DFT results

rev-vdW-DF2 gives PbBi2Te2Se2 [P2/m] (+3% uniaxial strain along [100]) (remark: doubtful: the gap is so narrow that the bands may be inverted) an effective mass of electrons of 0.12 m_e. GGA-PBEsol predicts that YRuIn$_{5}$ [P4/mmm] has an enthalpy of formation of -0.33 eV atom⁻¹.